Computed values

When ZrAs (space group Fm-3m, No. 225) is calculated with r2SCAN, the shear modulus is 68 GPa and the Young's modulus is 172 GPa.

When TiGeO<sub>4</sub> (space group Cmmm, No. 65) (temperature: 300, grain: 20) is calculated with Boltzmann equation in PET-MAD, on a structure that the potential relaxed and DFT didn't, the share of the lattice thermal conductivity that is tunnelling between modes at 300 K by the Boltzmann equation in a learned potential is 2.77 %, the share of the heat-carrying phonons' scattering that is by four-phonon collisions at 300 K by the Boltzmann equation in a learned potential is 7.5 %, the free path beyond which half of the heat is carried at 300 K by the Boltzmann equation in a learned potential is 22.4 nm, the lattice thermal conductivity along a at 300 K by the Boltzmann equation in a learned potential is 14.48 W/(m K), the lattice thermal conductivity along b at 300 K by the Boltzmann equation in a learned potential is 16.54 W/(m K) and the lattice thermal conductivity along c at 300 K by the Boltzmann equation in a learned potential is 25.10 W/(m K).

We ran r2SCAN on the (310) surface of Hf4ZrC5 (space group I4/m) and found that its work function is 4.13 eV.

When Sb<sub>4</sub>PSe<sub>7</sub> (space group P-3m1, No. 164) is calculated with rev-vdW-DF2, the net moment is 0.00 μB/atom.